Computed values

SnInCo3S2 (R-3m, No. 166), -1.5% (11-20) biaxial strain by GGA-PBE → out-of-plane strain normal to (11-20) 0.933 %
RuZrC (P-62m, No. 189), +2.4% (11-20) biaxial strain by GGA-PBE → out-of-plane strain normal to (11-20) -1.738 %
Pt2Mn3W3 (P-6m2, No. 187), +1.5% (11-20) biaxial strain by GGA-PBEsol → out-of-plane strain normal to (11-20) -1.268 %
Ni6TaHf (P-6m2, No. 187), +1% (11-20) biaxial strain by GGA-PBEsol → out-of-plane strain normal to (11-20) -0.747 %